Task: estimate the r2SCAN+rVV10 result for Cs5AuSe2 [P4/nmm].
Answer: net magnetic moment 0.00 μB per atom

Q: What does r2SCAN+U give for LiCrF5 [P2_1/c]?
A: The volume is 10.8 Å³ per atom.

Q: What does DFT-PBE give for BaAl2 [Imma]?
A: The net magnetic moment is 0.00 μB per atom.

Q: What does DFT-PBE give for Ta6AuSn [Pm-3]?
A: The net magnetic moment is 0.00 μB per atom.